First-principles data

Crystal & Space group & Case & Functional & Work function [eV] \\
\hline
BaIr$_{2}$B$_{2}$ & I4/mmm, No. 139 & (101) surface plane, 3.7 Å thin film & PBEsol+SOC & 4.4 \\
MgSc$_{4}$AgZn$_{2}$ & R-3m, No. 166 & (11-20) surface plane, 9.6 Å thin film & DFT-r2SCAN & 3.9 \\